Calculated properties

the reaction Cu(acac)2(g) + N2H4(g) → Cu(s) + 4/3 Hacac(g) + 2/3 CH3CCH(g) + 2/3 CH2CO(g) + NHNH(g) + 2/3 H2O(g) (Hacac: acetylacetone (enol), acac: acetylacetonate) was studied in ωB97M(2) with measured sublimation enthalpies (remark: the same calculation in ωB97M-V missed its lab check), where its change in enthalpy on reaction, ΔH, at 298 K equals 2.17 eV.
the reaction Ru(dmpd)2(g) + 8 O3(g) → Ru(s) + 10 CO2(g) + 4 CO(g) + 11 H2(g) (dmpd: 2,4-dimethylpentadienyl) was studied in CCSD(T) with measured sublimation enthalpies, where its change in enthalpy on reaction, ΔH, at 298 K equals -58.99 eV.